First-principles data

- HfTiMnNiSi<sub>2</sub> (001) surface in P2<sub>1</sub>/m: r2SCAN+rVV10 surface energy γ 2.90 J/m2
- (001)-oriented RuHfCa2O6 surface in Cc: r2SCAN (remark: may be polar) surface energy γ 1.39 J/m2
- CsNdHgPo<sub>3</sub> (011) surface in Cmcm: r2SCAN+rVV10 surface energy γ 0.36 J/m2
- Ta<sub>5</sub>Re<sub>2</sub>Os<sub>8</sub>Al<sub>5</sub> (115) surface in P4/mmm: r2SCAN surface energy γ 2.98 J/m2
- calcium ferrite-type CaAl<sub>2</sub>O<sub>4</sub> (100) surface in Pnma: r2SCAN surface energy γ 1.45 J/m2
- MnFe (010) surface in Pnma, NM calculation: PBEsol surface energy γ 3.23 J/m2
- MgMo<sub>3</sub>Co<sub>4</sub>Ge<sub>4</sub> (111) surface in I-42m, NM calculation: r2SCAN+rVV10 (remark: may be polar) surface energy γ 2.66 J/m2
- AlTi<sub>4</sub>N<sub>3</sub> MAX phase (10-11) surface: r2SCAN surface energy γ 2.15 J/m2